Calculated properties

Task: estimate the r²SCAN+rVV10 result for the reaction SnCl4(g) + H* → SnCl3* + HCl(g) (exchange with a surface group; the two bonds swap partners) at a surface Si atom on H-terminated Si(110) (1.25 nm² surface cell).
Answer: Sn-Si bond length of the newly formed bond in the product 2.61 Å